Calculated properties

Q: What does SCAN+rVV10 give for the (100) surface of Mo-Ni compound MoNi5 (#65) (7.1 Å thick layer) (remark: doubtful: it includes the strain energy of another functional's geometry)?
A: The E_surf is 2.9 J m-2.

Q: What does r²SCAN give for the (11-20) surface of Ir-Rh-Co-Ni compound IrRhCoNi (#160) (7.9 Å thick layer) (remark: doubtful)?
A: The E_surf is 2.5 J m-2.

Q: What does HSE03 give for the (001) surface of titanium tantalum boride (TiTaB3) (#63) (9.2 Å thick layer) (remark: doubtful: it includes the strain energy of another functional's geometry)?
A: The E_surf is 4.0 J m-2.

Q: What does r²SCAN give for the (100) surface of Nb8In (I4/mmm) (14.7 Å film)?
A: The E_surf is 2.6 J m-2.

Q: What does LDA give for the (110) surface of Mn-Fe-Ga compound Mn2FeGa (#225) (4.1 Å thick layer) (remark: doubtful: it includes the strain energy of another functional's geometry)?
A: The E_surf is 2.4 J m-2.

Task: estimate the SevenNet-0 (machine-learned potential) result for the (110) surface of Nb-V-Mn compound NbVMn2 (#123) (4.1 Å thick layer).
Answer: E_surf 2.5 J m-2

Q: What does HISS give for the (110) surface of Sc-Ti-In compound Sc4TiIn5 (#123) (4.4 Å thick layer) (remark: doubtful: it includes the strain energy of another functional's geometry)?
A: The E_surf is 1.1 J m-2.

Q: What does GGA-PBEsol give for the (100) surface of Ir-Rh-Co compound IrRh2Co4 (#12) (12.7 Å thick layer)?
A: The E_surf is 2.7 J m-2.

Q: What does r²SCAN give for a (100)-oriented In2Ga3As3Sb2 surface (#44) (4.2 Å thick layer)?
A: The E_surf is 0.4 J m-2.

Q: What does GGA-PBEsol give for the (100) surface of Ca2Sc2Sb2P (I4/mmm) (7.2 Å film)?
A: The E_surf is 0.7 J m-2.

Q: What does SOGGA give for the (001) surface of Mg-La-In compound Mg2La8In (#12) (7.6 Å thick layer) (remark: doubtful: it includes the strain energy of another functional's geometry)?
A: The E_surf is 1.0 J m-2.

Task: estimate the r2SCAN+SOC result for the (11-20) surface of sodium zirconium sulfide (NaZrS2) (#166) (3.6 Å thick layer).
Answer: E_surf 0.7 J m-2

Task: estimate the r²SCAN result for the (11-20) surface of CoCu5Sn6 (R-3) (10.6 Å film).
Answer: E_surf 1.0 J m-2

Q: What does GGA-PBEsol give for a (010)-oriented KTlCdSnTe4 surface (#23) (8.4 Å thick layer)?
A: The E_surf is 0.2 J m-2.

Q: What does r²SCAN give for the (110) surface of magnesium rhodium cobalt silicide (MgRhCoSi) (#216) (6.2 Å thick layer)?
A: The E_surf is 1.6 J m-2.

Q: What does GGA-PBEsol give for the (110) surface of ruthenium palladium arsenide (RuPdAs) (#216) (12.1 Å thick layer)?
A: The E_surf is 1.6 J m-2.

Task: estimate the HSEsol result for the (100) surface of Ag-Cu compound Ag4Cu3 (#12) (9.4 Å thick layer) (remark: doubtful: it includes the strain energy of another functional's geometry).
Answer: E_surf 1.2 J m-2

Task: estimate the EAM (force field) result for the (110) surface of Pt-Ni-Cu compound PtNi4Cu4 (#139) (10.7 Å thick layer).
Answer: E_surf 1.6 J m-2

Q: What does r2SCAN+rVV10 give for the (001) surface of cadmium telluride (CdTe) (#61) (8.0 Å thick layer)?
A: The E_surf is 0.4 J m-2.

Q: What does r²SCAN give for the (100) surface of strontium silver germanide (Sr2Ag2Ge) (#15) (9.8 Å thick layer)?
A: The E_surf is 0.7 J m-2.

Q: What does GGA-PBEsol give for a (010)-oriented Cd5Se3Te2 surface (#160) (6.6 Å thick layer)?
A: The E_surf is 0.3 J m-2.

Task: estimate the GGA-PBEsol result for the (001) surface of palladium platinum arsenide (PdPtAs4) (#14) (9.0 Å thick layer).
Answer: E_surf 1.1 J m-2

Task: estimate the GGA-PBEsol result for a (001)-oriented Ti8C2N surface (#12) (13.4 Å thick layer).
Answer: E_surf 2.0 J m-2

Q: What does r2SCAN+rVV10 give for the (11-20) surface of scandium indium gallium nitride (ScIn3GaN5) (#160) (3.4 Å thick layer)?
A: The E_surf is 1.4 J m-2.